r2SCAN+rVV10 run on Cs2SnO12H6 (P-3) finished: principal EFG component Vzz at the H site = 2.52 ×10²¹ V/m², H quadrupolar asymmetry parameter ηQ = 0.25, unsigned quadrupole coupling constant (QCC) of H = 0.174 MHz, frequency of the uppermost H NQR line = 0.142 MHz